Simulation summary

r²SCAN+rVV10 run on M-phase (P21/c) Hf0.5Zr0.5O2 (-111) film with 5 layers of metal ions and vacuum on both sides, layered order with Hf and Zr each on every other plane, no surface passivation (remark: not checked against measurements) finished: mean bond length in cation layer 1 (counted from the surface, mean of both faces) = 2.114 Å, mean bond length in cation layer 2 (counted from the surface, mean of both faces) = 2.134 Å, mean bond length in cation layer 3 (counted from the surface, mean of both faces) = 2.133 Å
r²SCAN+rVV10 run on free-standing (010) slab of polar orthorhombic (Pca21) HfO2 with 4 cation layers, polar axis along c, in-plane lattice parameters relaxed, areas refer to the as-cut cell, clean surfaces (remark: not checked against measurements) finished: mean bond length in cation layer 1 (counted from the surface, mean of both faces) = 2.075 Å, mean bond length in cation layer 2 (counted from the surface, mean of both faces) = 2.134 Å
r²SCAN+rVV10 run on free-standing (011) slab of polar orthorhombic (Pca21) ZrO2 with 8 cation layers, c-axis polarization, NH-for-O substitution on both sides of the slab (3 per side, cell area 38 Å²) (remark: not checked against measurements; it may have no barrier to the lower form; only metastable) finished: mean bond length in cation layer 1 (counted from the polarization's positive face) = 2.158 Å, mean bond length in cation layer 2 (counted from the polarization's positive face) = 2.176 Å, mean bond length in cation layer 3 (counted from the polarization's positive face) = 2.173 Å, mean bond length in cation layer 4 (counted from the polarization's positive face) = 2.132 Å, mean bond length in cation layer 5 (counted from the polarization's positive face) = 2.134 Å, mean bond length in cation layer 6 (counted from the polarization's positive face) = 2.140 Å
r²SCAN+rVV10 run on suspended 6-cation-layer-thick TiO2 membrane cut parallel to the (001) plane of anatase (I41/amd), 1 adsorbed H2O per face in a 2×2 cell (57 Å²) (remark: not checked against measurements) finished: mean bond length in cation layer 1 (counted from the surface, mean of both faces) = 1.873 Å, mean bond length in cation layer 2 (counted from the surface, mean of both faces) = 1.944 Å, mean bond length in cation layer 3 (counted from the surface, mean of both faces) = 1.945 Å